Computed values

At the r2SCAN+rVV10 level, orthorhombic HfTi2N3Cl3 [Aea2, No. 41] shows a bulk modulus B0 of 44 GPa.

According to r2SCAN meta-GGA, orthorhombic lithium chromium selenide LiCrSe2 [Pnma, No. 62] has an enthalpy of formation of -1.1 eV/atom.

According to r2SCAN meta-GGA, orthorhombic CaScSiB7 [Pmc21, No. 26] has a shear modulus μ of 90.6 GPa and a tensile modulus of 226 GPa.

At the GGA-PBE level, VMo2C3 [P63/mmc] shows a D_calc of 7.66 g/cm³, a formation energy with respect to competing phases of 123 meV/atom, a crystal binding energy relative to isolated atoms of 7.07 eV/atom and a N(EF) of 0.59 per eV per atom.

According to r2SCAN+U, monoclinic sodium iron fluoride NaFe2F6 [P2, No. 3] has an enthalpy of formation of -2.7 eV/atom.

According to HSE06 hybrid DFT, tetragonal potassium silver tantalum sulfide KAg2TaS4 [I-42m, No. 121] has a theoretical lowest direct bandgap of 1.57 eV.

According to r2SCAN meta-GGA, rhombohedral copper gallium aluminum oxide Cu3Ga4AlO12 [R3, No. 146] (remark: the magnetic order is undecided) has a magnetic moment per atom of 0.1 μB/atom.

According to r2SCAN+U, monoclinic CaSmNiFeO6 [Pc, No. 7] (remark: 4f moments left out) has a magnetic moment per atom of 0.5 μB/atom.